Simulation summary

[r²SCAN] Ca3Pd (space group Pnma): reflectance (450 nm) = 52 %, reflectance (550 nm) = 67 %, reflectance (633 nm) = 71 %, reflectance (650 nm) = 71 %
[r²SCAN] tetragonal LaYFe2Si2 (space group P4mm): nearest neighbours (Fe–Si) = 2.40 Å, nearest neighbours (Y–Fe) = 2.92 Å, nearest neighbours (La–Fe) = 3.10 Å